[PBE] Hg2ZnTe3 (space group Imm2), (010) slab, 6.9 Å thick layer: ionization potential = 5.05 eV
[LDA] Al4P2AsSb (space group R3m), (11-20) slab, 6.1 Å thick layer: ionization potential = 5.33 eV